DFT results

crystal	space group	case	functional	result
O$_{5}$PV	P4/nmm	-	HSE06+D3	calculated energy gap 3.10 eV
monoclinic O$_{2}$Zr	P2$_{1}$/c	Zr-site Rh, 1-in-8 replacement	DD-RSH-CAM	calculated energy of the lowest unoccupied state relative to the highest occupied state 3.518 eV; total spin moment per cell 1 μB; largest local spin magnetic moment μ$_{spin}$ 0.690 μB